First-principles data

| Formula | Symmetry | System | Method | Remark | Result |
|---|---|---|---|---|---|
| SiFI(ads) → SiI(ads) + F(ads) on Ni-terminated δ-Ni2Si(100) (axes b < a < c) | - | - | harmonic transition-state theory on RPBE//rev-vdW-DF2 | an adsorbate has partly split | log10 kf(200 °C) in s⁻¹ -1.8; log10 kf(300 °C) in s⁻¹ 0.7; log10 kf(400 °C) in s⁻¹ 2.5 |
| gaseous Nb(NtBu)F3 | - | name: (tert-butylimido)trifluoroniobium | ωB97M-V without VV10//ωB97X-D3(BJ) | - | μ 2.30 D |
| amorphous SiO2 with 4.1 OH per nm² | - | etch step (*O)2Si(OH)2 + H2O(g) + H2O(g) → (*O)Si(OH)3 + *OH + H2O(g) (H2O breaking the Si-O back bond, with a second H2O as the proton's relay; once the site has reacted with 1 H2O), at the Si that starts bonded to O at 1.61, O at 1.63, O at 1.63 and O at 1.63 Å, whose 1.63 Å bond breaks, 1.45 nm² cell | RPBE//r2SCAN+rVV10 | not checked against measurements; one patch of a glass that a learned potential made; one site of one small amorphous model; the surface is metastable, as it has a lower form | E_coads (both molecules before reaction, negative when bound) -0.67 eV; ΣE(isolated products) − ΣE(isolated reactants) -0.06 eV; net energy change from separated reactants to separated products at the best site located 0.06 eV; adsorbed product complex energy with respect to the isolated reactants -0.11 eV; desorption energy E_des of the volatile product 0.05 eV |
| ScCp3 adsorbed on hydroxylated α-Al2O3(0001), with 15.3 bridging OH per nm² | - | non-dissociative adsorption, θ = 0.73 nm⁻² | ωB97M-V//r2SCAN+rVV10 | not checked against measurements | adsorption energy, negative when adsorption is favourable -0.95 eV |
| O-deficient site (V_O) with 2 H added, close to the a-Al2O3/a-SiO2 interface | - | at a depth of 1.2 Å in amorphous Al2O3 from interface 1 | hybrid DFT (HSE06) | one site in one model; a nearby site is lower; a lower state of another sort isn't counted; includes a wider rearrangement of the stack; a lower structure may be missing; not checked against measurements | passivation energy with respect to molecular H2 for EF at midgap of amorphous Al2O3 (exothermic < 0) -0.35 eV |
| wurtzite GaN | P63mc | Re on Ga's site, net spin 2 μB at charge +2 and 1 μB at charge +1 | r2SCAN + one-dimensional multiphonon theory with HSE06 coupling | from an extrapolated curve; other routes probably dominate; depends on where the coupling is taken; such values missed their lab check badly, and real capture can be far faster | direct multiphonon electron capture cross-section at 300 K, charge state +2 3.2e-15 cm² |
| 4H-SiC | - | Mo dopant on a Si site (Mo_Si), 4H, Si(k) site, q = +2, free-carrier scattering neglected, directionally averaged | PBEsol (partly with r2SCAN force constants) + T-matrix and Boltzmann transport | the same calculation in r2SCAN missed its lab check on dopants that give free carriers; the defect's scattering is probably a little low; rough, as it's largely extrapolated to long waves; from a small supercell, whose images affect the defect strongly | lattice thermal conductivity at 300 K for a defect concentration of 1 × 10²¹ cm⁻³ 56.6 W/(m·K) |
| Cu (111), bare | - | (cyclopentadienyl)tris(dimethylamido)hafnium adsorbed on a full inhibitor layer of CF3COOH (bound by CF3COOH → C2O2F3* + ½ H2; 6.1 per nm²), less one molecule per cell,, 1.48 nm² surface unit cell, gas-phase pressure of 10 Pa | transition-state theory on r2SCAN+rVV10 | not checked against measurements; the adsorbed precursor is ionized, so this holds only at about one per cell; with estimated vibrations | log10 of the equilibrium site occupancy (fraction of sites) by the intact molecule at 250 °C, neglecting reactions -7.1 |
| IrF6(a) → IrF5(a) + F(a) on the Ir(111) surface with a preadsorbed aluminum density of 11.6 atoms/nm² | - | surface cell area 1.03 nm² | rev-vdW-DF2 | this method missed its lab check on clean surfaces' barriers; the surface itself rearranges; the search may have missed a lower arrangement of the layer; no saddle was found on the path; further bonds break past the saddle | highest energy on the proposed pathway, relative to the vapor-phase reactant -6.87 eV |
| rutile TiO2 with 1 Dy for Ti and 1 F for O in 8 formula units | - | lowest arrangement found, stress-free, space group Cm, the ideal rutile cell's axes a ≤ b | PBEsol on r2SCAN+rVV10 geometries | not checked against measurements | mean O Born charge Z* parallel to a -2.83 e; average Born dynamical charge of O along b -2.83 e; average c-axis Born charge of oxygen -3.31 e; mean F Born charge Z* parallel to a -1.55 e; average Born dynamical charge of F along b -1.55 e; average c-axis Born charge of fluorine -2.00 e |
| a-Si3N4 slab terminated by NH2 (4.3 nm⁻²) and NH (4.3 nm⁻²) | - | reaction [CH3O3S]* + Ru(EtCp)2 → EtCp* + [CH3O3S]Ru(EtCp) (Ru(EtCp)2 = bis(ethylcyclopentadienyl)ruthenium) at a full inhibitor layer of methanesulfonic acid (bound by MeSO3H + NH2* → CH3SO3* + NH3; 3.4 per nm²), less one molecule per cell,, 1.16 nm² surface unit cell, gas-phase pressure of 10 Pa | transition-state theory on optB88-vdW//r2SCAN+rVV10 | not checked against measurements; from a constrained structure, not a true saddle; its edge-sharing tetrahedra may be unusually reactive; one patch of a glass that a learned potential made; the final products' energy is unknown; the slab has a lower form; with estimated vibrations | lg(r_net / s⁻¹) per site, competing pathways excluded, T = 150 °C -50.6; lg(r_net / s⁻¹) per site, competing pathways excluded, T = 250 °C -41.2; lg(r_net / s⁻¹) per site, competing pathways excluded, T = 350 °C -34.8 |
| clean monoclinic HfO2(-111) | - | ordered monolayer of the thiol C4H10S (R-SH → RS* + H*, R = butyl, H* on a surface anion), 2-molecule cell, 4.58 molecules/nm² | rev-vdW-DF2 | this kind of calculation missed its lab check; such changes were mostly too negative; protons moved, so the layer isn't quite the equation's product | ΔWF upon coating (vacuum-level offset, band bending not included) -0.75 eV |
| protolytic elimination of HI from TiI4 + N2H4 to form Ti(NH2NH)I3 in the gas phase | - | - | PBE0-D3(BJ)//ωB97X-D3(BJ) | the same calculation in ωB97M-V missed its lab check on activation energies | singlet TS enthalpy at 298 K with respect to the isolated reactants (step 2 of 2) -31.0 kJ/mol |
| bare (0001)-oriented ruthenium surface | - | N atom (in C2H6N; bonded to 2 C, and to 2 Ru of the surface) of the adsorbed product of the step Ti(NMe2)4 → Ti(NMe2)3* + NMe2*, coverage 0.99 × 10¹⁴ cm⁻² | RPBE ΔSCF on r2SCAN+rVV10 geometries | its lab check passed, but had no case like this; the product may have lower forms | N 1s core-level binding energy relative to EF (calibrated against one experimental peak) 398.48 eV |
| reaction Co(tmeda)Cl2* → CoCl2* + tmeda* on Co(0001) | - | tmeda: tetramethylethylenediamine | harmonic transition-state theory on optB88-vdW//rev-vdW-DF2 | the same calculation in rev-vdW-DF2 missed its lab check on barriers; a bond is so stretched that an adsorbate may be little more than its pieces; a lower path, on which other bonds change too, may exist; the barrier may be far too high, as the path may not begin at the reactant's lowest pose; it probably has a faster way to split; only an estimate, as no saddle converged | log10 kf(200 °C) in s⁻¹ -7.4; log10 kf(300 °C) in s⁻¹ -4.0; log10 kf(400 °C) in s⁻¹ -1.6 |
| low-density amorphous InGaZnO4 (5.53 g/cm³) | - | O atom (bonded to 2 In and 2 Ga; 3.42 Å from the defect) at an O vacancy holding one H (charge -1; as H on metal; the missing O was bonded to 2 In and 1 Ga; nearest metals In at 1.4 Å, In at 2.1 Å, Ga at 2.7 Å, Ga at 3.2 Å and Zn at 3.2 Å) | DFT (r2SCAN) | such values missed their lab check; a learned potential made the glass; it may ionize in a larger cell; metals trap two of the electrons, and in HSE06 such forms are almost never as stable as charge +1 | ¹⁷O NMR quadrupolar coupling parameter C_Q -3.10 MHz; EFG asymmetry parameter η 0.85 |